- K2InBiCl6 (R3): PET-MAD-S 1.6 (machine-learned potential) average volume per atom 33.8 Å³/atom
- Ba2CaZn3O3S3 (R3), -4.5% biaxial strain in the (0001) plane: r²SCAN average volume per atom 18.9 Å³/atom